DFT results

When Ag2 S3 Si1 (C2/c, monoclinic) is calculated with DFT (LDA) (remark: doubtful: it includes the strain energy of another functional's geometry), the formation energy from the elements is -0.34 eV/atom.

We ran WC on Cd1 Ni1 Se4 Sn1 (I-4, tetragonal) (remark: not the ground state) and found that its theoretical bandgap energy is 0.00 eV.

When Cu2 Pd1 Y3 (P4/mmm, tetragonal) is calculated with DFT (r2SCAN), the ρλ product along [001] is 14.64 10⁻¹⁶ Ω m².

We ran DFT-PBEsol on Ag1 O3 Se1 (P2_1/m, monoclinic) (same cell size and shape as AgTeO3) (remark: without LO-TO splitting) and found that its highest-frequency Γ mode without LO–TO splitting is 785 cm⁻¹.

When LiHg2TlS4 (I-42m) is calculated with optB88-vdW, the compression modulus is 41 GPa.

We ran DFT (r2SCAN) on Cu1 Pt1 Y2 (Amm2, orthorhombic) and found that its V/N is 21.9 Å^3/atom.

We ran HSE12 on Ga1 Nb1 (Cmcm, orthorhombic) and found that its lowest ω_opt(Γ) (< 0 if imaginary) is 89.15 cm⁻¹.

We ran DFT (r2SCAN) on Nb2S5 (C2/c) (remark: without LO-TO splitting) and found that its highest-frequency Γ mode without LO–TO splitting is 464 cm⁻¹.

When Ca3 F3 N1 (P2_1/m, monoclinic) is calculated with MS1, the me* is 0.55 m_0.

We ran DFT (LDA) on As1 Li2 Rb1 (Fm-3m, cubic) and found that its me* is 0.14 m_0.

When Hf1 N2 Zn1 (P3m1, trigonal) is calculated with PET-OMat-S+D3(BJ) (machine-learned potential), the V/N is 12.0 Å^3/atom.

We ran PET-OMat-S (machine-learned potential) on C1 Mg1 N2 (R-3m, rhombohedral) and found that its V/N is 11.2 Å^3/atom.

We ran hybrid DFT (HSE06) on Be3 Pb1 S1 Se2 Te1 (Cm, monoclinic) and found that its theoretical bandgap energy is 2.00 eV.

We ran DFT-PBEsol on Al9 La1 Sr2 (R-3m, rhombohedral) and found that its lowest ω_opt(Γ) (< 0 if imaginary) is 86.42 cm⁻¹, its ab-plane electron-phonon resistivity at 300 K is 32.74 micro-ohm cm, its c-axis resistivity due to electron-phonon scattering at 300 K is 41.79 micro-ohm cm, its electron-phonon coupling parameter is 0.435 and its electron MFP at 300 K is 6.218 nm.

We ran DFT-PBEsol on ordered MgGe0.5Si0.5Sb2 (I-4, tetragonal) and found that its single-crystal elastic constant C13 is 37.50 GPa, its single-crystal elastic constant C33 is 53.48 GPa, its single-crystal elastic constant C44 is 26.16 GPa, its VRH Poisson's ratio is 0.320, its aggregate compressional wave velocity VP is 4.003 km s⁻¹ and its S-wave velocity of the polycrystalline material is 2.061 km s⁻¹.

We ran AM05 on Al1 As1 P1 Sc1 (R3m, rhombohedral) ((11-20) plane strained biaxially by +0.5%) and found that its theoretical bandgap energy is 0.91 eV.

We ran DFT-PBEsol on C5 Mo1 Si3 Ti1 (P3m1, trigonal) ((0001) plane strained biaxially by +2%) and found that its V/N is 11.6 Å^3/atom.

When Ag3 Ga1 (Pm-3m, cubic) is calculated with DFT (r2SCAN), the ρ is 9.634 g/cm3, the average distance from each atom to its closest neighbor is 2.883 angstrom, the unit-cell parameter a is 4.077 angstrom and the avg. NN distance at the Ag site (12 neighbors) is 2.883 angstrom.

When Ba1 Ga2 (Fd-3m, cubic) is calculated with MS-PBEl, the electronic density of states near the Fermi level (within about 0.2 eV) is 0.560 states/eV per atom.

We ran DFT (r2SCAN) on Ga2 S1 Te2 (Imm2, orthorhombic) and found that its compression modulus is 26 GPa.

When As1 Ba3 Cl3 (Pm-3m, cubic) is calculated with PET-OMAD-S (machine-learned potential) (remark: without LO-TO splitting), the highest-frequency Γ mode without LO–TO splitting is 131 cm⁻¹.

When In8SnPb (C2/m) is calculated with optB88-vdW, the theoretical bandgap energy is 0.00 eV.

We ran DFT (r2SCAN) on SrSbAsO6 (P312) and found that its lowest ω_opt(Γ) (< 0 if imaginary) is 127.7 cm⁻¹, its average ε∞ is 3.265, its n_avg (long-wavelength limit, mean over directions) is 1.807 and its birefringence n∥ − n⊥ relative to the optic axis is -0.168.

We ran DFT (r2SCAN) on Cd1 Se1 Te2 Zn2 (P2, monoclinic) (under uniaxial strain of -1.2% in the [010] direction) and found that its V/N is 25.7 Å^3/atom.

When TaMoCo2 (Pmmm) is calculated with RPA@r2SCAN, the formation energy from the elements is 0.04 eV/atom.

When Cu3 Se2 Tl1 (C2/m, monoclinic) is calculated with hybrid DFT (HSE06), the V/N is 20.3 Å^3/atom.

As measured, unstrained MnAlGe (Cu2Sb type, P4/nmm) has an ordered moment of 1.7 μB (for Mn, M(I) site). When Cu2Sb-type MnAlGe (P4/nmm, tetragonal) (ε = +2% along [001], all other strain components zero) is calculated with PBEsol+SOC, the electronic density of states near the Fermi level (within about 0.2 eV) is 0.412 states/eV per atom, the largest local spin magnetic moment μ_spin is 2.208 μ_B and the magnitude of the largest atomic orbital magnetic moment is 0.023 μ_B.

We ran DFT (r2SCAN) on In2 N5 Sc2 Y1 (Cm, monoclinic) ((001) plane strained biaxially by +4.5%) and found that its total (electronic + ionic) dielectric constant is 131.7.

We ran rVV10 on Al2 Br2 S1 Te1 (P-1, triclinic) and found that its compression modulus is 17 GPa.

When Al1 In2 Pd1 Pt2 Ti3 (Amm2, orthorhombic) is calculated with r2SCAN+rVV10+SOC (remark: doubtful: the average over energy may be far from the value at the Fermi level itself, and can even change the other way), the electronic density of states near the Fermi level (within about 0.2 eV) is 0.597 states/eV per atom.

When O6 Pb1 Sn2 Sr1 (Imm2, orthorhombic) is calculated with HSE06+BSE, the refractive index at 589 nm including excitonic effects is 2.324.

We ran hybrid DFT (HSE06) on SrAuO2 (C2/m) and found that its V/N is 15.9 Å^3/atom.